amorphous In-Ga-Zn oxide (In:Ga:Zn = 2:1:3), Zn atom (bonded to 4 O; 3.49 Å from the defect) at interstitial H (charge -1; as H on metal; nearest metals In at 1.8 Å, Ga at 1.9 Å, Zn at 2.5 Å, Zn at 3.2 Å and In at 3.3 Å) by r2SCAN (remark: not checked against measurements; a learned potential made the glass; usually not the lowest form at this charge; includes a lasting rearrangement of the glass; without the cell's charged background, about 0.2 eV higher per unit of positive charge; with the core hole its sign may differ) → initial-state contribution to the Zn 1s binding energy shift from the average over Zn atoms in the defect-free film 0.32 eV, ΔE$_{B}$(Zn 1s, initial state) with respect to the same site in the defect-free cell 0.02 eV